First-principles data

Q: What does OFR2 give for Ti2SbS (space group R3m, rhombohedral)?
A: The average volume per atom is 17.5 Å3/atom.

Task: estimate the HSE06 hybrid DFT result for MgBe3S2Te2 (space group Amm2, orthorhombic).
Answer: average volume per atom 20.2 Å3/atom

Task: estimate the HSEsol result for PdNi2Ga (space group P4/mmm) (+0.8% biaxial strain in the (110) plane).
Answer: average volume per atom 12.6 Å3/atom

Task: estimate the SevenNet-0+D3(BJ) (machine-learned potential) result for In2AlP2As (space group Cm) (at 1.5 GPa).
Answer: average volume per atom 23.9 Å3/atom

Q: What does DFT-LDA give for ZrTiTe4 (space group C2/m, monoclinic) (at a pressure of 3 GPa)?
A: The average volume per atom is 25.4 Å3/atom.

Q: What does CHGNet 0.3.0 (machine-learned potential) give for BaCoCu2O4 (space group P4/mmm, tetragonal)?
A: The average volume per atom is 15.2 Å3/atom.

Task: estimate the TPSS result for CuInSiTe4 (space group I-4, tetragonal).
Answer: average volume per atom 31.9 Å3/atom

Q: What does Stillinger-Weber (force field) give for Cd3ZnSe3Te (space group Cm, monoclinic) (at a pressure of 4.5 GPa)?
A: The average volume per atom is 25.9 Å3/atom.